formula & symmetry & theory & result \\
\hline
K$_2$CaSe$_2$O$_6$ & R-3m, No. 166 & DFT (r2SCAN) & in-plane electron effective mass m*$_{ab}$ 1.6 m_0; conduction-band effective mass along c 16 m_0 \\
RhAuF$_6$ & C2/m, No. 12 & r2SCAN+rVV10 & m$_e$* at 3° from [101] 0.52 m_0; m$_e$* at 3° from [10−1] 3.3 m_0; electron effective mass along b 18 m_0 \\
C$_{10}$H$_{14}$N$_8$O$_2$ & P-1, No. 2 & r2SCAN+rVV10 & conduction-band effective mass at 14° from the c axis 1.1 m_0; m$_e$* at 15° from [110] 1.7 m_0; m$_e$* at 15° from [1−10] 2.9 m_0 \\
BaMnGe2S6 & C2/c & DFT (r2SCAN) & conduction-band effective mass at 10° from the c axis 0.45 m_0; electron effective mass along b 1.9 m_0; m$_n$* at 10° to the bc-plane normal 3.0 m_0 \\
MnPa2MoO8 & I-4m2 & r2SCAN+U & in-plane electron effective mass m*$_{ab}$ 2.4 m_0 \\
C16H16ClN3O4 & P-1 & r2SCAN+rVV10 & m$_e$* at 22° from [111] 26 m_0 \\
SrLaCoMnO6 & Cm & r2SCAN+U & conduction-band effective mass at 2° from the c axis 6.8 m_0; electron effective mass along b 6.9 m_0; m$_n$* at 2° to the bc-plane normal 43 m_0 \\
Rb$_2$NaUCl$_8$ & P2/m & r2SCAN+U & m$_e$* at 2° from [101] 9.0 m_0 \\
MgNa$_2$Si & P6$_3$/mmc, No. 194 & DFT (r2SCAN) & in-plane electron effective mass m*$_{ab}$ 0.25 m_0; conduction-band effective mass along c 0.35 m_0 \\
C13H11CdNO7 & P-1 & r2SCAN+rVV10 & m$_n$* at 5° to the bc-plane normal 4.6 m_0; effective electron mass along a direction 11° from [010] 13 m_0 \\
h-thulium manganite & - & r2SCAN+U & in-plane electron effective mass m*$_{ab}$ 0.73 m_0; conduction-band effective mass along c 14 m_0 \\
KCrSe$_2$O$_8$ & C2/m, No. 12 & DFT (r2SCAN) & electron effective mass along b 1.1 m_0; effective mass m$_n$* for electrons 2° away from the a axis 2.6 m_0; electron effective mass along a direction 2° from the reciprocal axis c* 48 m_0 \\